First-principles data

RPBE on r2SCAN geometries gives Bi migration by the vacancy mechanism in NiAl (Pm-3m) (on Al's site, paired with a vacancy of Al) (remark: the same calculation in r2SCAN missed its lab check; an upper bound) an activation energy of diffusion at a fixed vacancy concentration of 1.28 eV.
RPBE on r2SCAN geometries predicts that Na migration by the vacancy mechanism in NbSi2 (P6222) (on Si's site, paired with a vacancy of Si) (remark: the same calculation in r2SCAN missed its lab check) has an activation energy of diffusion at a fixed vacancy concentration of 0.71 eV.
optB86b-vdW on r2SCAN geometries gives molybdenum diffusing by the vacancy mechanism in tetragonal Ru$_2$Al$_3$ (I4/mmm) (on Ru's site, paired with a vacancy of Ru) (remark: the same calculation in r2SCAN missed its lab check; an upper bound) an activation energy of diffusion at a fixed vacancy concentration of 2.80 eV.
r²SCAN gives palladium diffusing by the vacancy mechanism in cubic NbC (Fm$\bar{3}$m) (on C's site, paired with a vacancy of C) (remark: this method missed its lab check) an activation energy of diffusion at a fixed vacancy concentration of 3.08 eV.
PBEsol on r2SCAN geometries predicts that rhodium diffusing by the vacancy mechanism in hexagonal HfB$_2$ (P6/mmm) (on Hf's site, paired with a vacancy of Hf) (remark: the same calculation in r2SCAN missed its lab check; may not be converged with the cell's size) has an activation energy of diffusion at a fixed vacancy concentration of 4.69 eV.
optB86b-vdW on r2SCAN geometries predicts that cadmium diffusing by the vacancy mechanism in tetragonal Ti$_2$N (P4$_2$/mnm) (on Ti's site, paired with a vacancy of Ti) (remark: the same calculation in r2SCAN missed its lab check) has an activation energy of diffusion at a fixed vacancy concentration of 1.25 eV.
r²SCAN predicts that osmium diffusing by the vacancy mechanism in cubic RuTi (Pm$\bar{3}$m) (on Ru's site, paired with a vacancy of Ru) (remark: this method missed its lab check) has an activation energy of diffusion at a fixed vacancy concentration of 5.19 eV.
optB86b-vdW on r2SCAN geometries predicts that Zr migration by the vacancy mechanism in Ni2Si (Pnma) (on Ni's site, paired with a vacancy of Ni, axes b < a < c) (remark: the same calculation in r2SCAN missed its lab check; an upper bound) has an activation energy of diffusion at a fixed vacancy concentration of 1.34 eV.
RPBE on r2SCAN geometries predicts that titanium diffusing by the vacancy mechanism in cubic RuSi (Pm$\bar{3}$m) (on Si's site, paired with a vacancy of Si) (remark: the same calculation in r2SCAN missed its lab check) has an activation energy of diffusion at a fixed vacancy concentration of 3.45 eV.
RPBE on r2SCAN geometries predicts that lithium diffusing by the vacancy mechanism in cubic RhAl (Pm$\bar{3}$m) (on Rh's site, paired with a vacancy of Rh) (remark: the same calculation in r2SCAN missed its lab check; an upper bound) has an activation energy of diffusion at a fixed vacancy concentration of 3.12 eV.
RPBE on r2SCAN geometries predicts that lanthanum diffusing by the vacancy mechanism in hexagonal VN (P$\bar{6}$m2) (on V's site, paired with a vacancy of V) (remark: the same calculation in r2SCAN missed its lab check; a structure wasn't relaxed in its final electronic state) has an activation energy of diffusion at a fixed vacancy concentration of 1.17 eV.
RPBE on r2SCAN geometries gives gold diffusing by the vacancy mechanism in hexagonal Pd$_2$Si (P$\bar{6}$2m) (on Pd's site, paired with a vacancy of Pd) (remark: the same calculation in r2SCAN missed its lab check) an activation energy of diffusion at a fixed vacancy concentration of 0.91 eV.